{"compound": "low-density a-InGaZnO₄ (ρ = 5.53 g/cm³)", "system": "O atom (neighbours Ga at 1.94 Å (which has 5 O), Zn at 2.01 Å (4 O), In at 2.12 Å (5 O), In at 2.20 Å (5 O); 3.3 Å from the defect) at interstitial H (charge -1; as H on metal; nearest metals Zn at 1.6 Å, Zn at 1.7 Å, In at 3.2 Å, In at 3.4 Å and Zn at 3.4 Å)", "method": "r²SCAN", "remark": "such values missed their lab check; a learned potential made the glass; usually not the lowest form at this charge", "¹⁷O quadrupolar coupling constant C_Q [MHz]": -2.16, "η (EFG)": 0.60}